We ran r2SCAN+rVV10 on Cs2BeF4 in Pnma and found that its compression modulus is 32 GPa.
We ran r2SCAN on Sr2Bi2S5 in Pnma and found that its mean atomic volume is 26.9 Å³/atom.
When GdPaAs2 in P4/mmm is calculated with r2SCAN, the maximum atomic magnetic moment μ_max is 7.05 Bohr magnetons, the saturation magnetic polarisation Js is 0.00 T, the Fermi-level spin polarization magnitude is 0.00 % and the energy advantage of parallel spin alignment over the best alternative arrangement is -21 meV per magnetic atom.
When Ta3MoS8 in P63/mmc is calculated with r2SCAN+rVV10 (remark: the magnetic order is undecided), the maximum atomic magnetic moment μ_max is 0.23 Bohr magnetons, the saturation magnetic polarisation Js is 0.00 T and the Fermi-level spin polarization magnitude is 0.00 %.